Calculated properties

We ran DFT (r2SCAN) on an excess nitrogen atom in a-TiN (one cell, deepest site, nearby atoms: Ti (1.97, 2.01, 2.06, 2.18, 2.37 Å)) (remark: a most stable site has a host atom moved to another place, and a lower one may have been missed; a learned potential made the glass) and found that its vibrational frequency of N in the fixed host (lowest of three modes) is 304 cm⁻¹, its vibrational frequency of N in the fixed host (middle of three modes) is 421 cm⁻¹ and its vibrational frequency of N in the fixed host (highest of three modes) is 646 cm⁻¹.
When subsurface N_i in Cu(110) (areal nitrogen concentration 1.8 nm⁻², lowest-energy configuration with the atom 2.15–4.3 Å below the surface) is calculated with rev-vdW-DF2, the vibrational frequency of N in the fixed host (lowest of three modes) is 489 cm⁻¹, the vibrational frequency of N in the fixed host (middle of three modes) is 504 cm⁻¹ and the vibrational frequency of N in the fixed host (highest of three modes) is 507 cm⁻¹.
When the nitrogen atom adsorbed on the Al/Ru termination of RuAl(110) (least strongly bound atom of the N adlayer (5.3 nm⁻², 4 per cell), lowest-energy site, other adatoms remaining on the surface) is calculated with rev-vdW-DF2, the vibrational frequency of N in the fixed host (lowest of three modes) is 404 cm⁻¹, the vibrational frequency of N in the fixed host (middle of three modes) is 484 cm⁻¹ and the vibrational frequency of N in the fixed host (highest of three modes) is 593 cm⁻¹.
When interstitial N in the subsurface region of the Si-terminated h-MoSi2(10-11) surface (adsorbate density 5.6 N nm⁻² (4/cell), lowest-energy position of the weakest-bound atom for depths from 2.15 to 4.3 Å, remaining adsorbates on the surface) is calculated with rev-vdW-DF2 (remark: the layer reconstructs the surface, and other reconstructions may be lower), the vibrational frequency of N in the fixed host (lowest of three modes) is 484 cm⁻¹, the vibrational frequency of N in the fixed host (middle of three modes) is 608 cm⁻¹ and the vibrational frequency of N in the fixed host (highest of three modes) is 723 cm⁻¹.
When the nitrogen atom adsorbed on the Ni/Si termination of NiSi(010) (axes b < a < c, the most weakly bound atom of an adsorbed layer of 5.2 N atoms/nm² (3 per cell), with the others left on the surface, most stable site) is calculated with rev-vdW-DF2, the vibrational frequency of N in the fixed host (lowest of three modes) is 353 cm⁻¹, the vibrational frequency of N in the fixed host (middle of three modes) is 459 cm⁻¹ and the vibrational frequency of N in the fixed host (highest of three modes) is 717 cm⁻¹.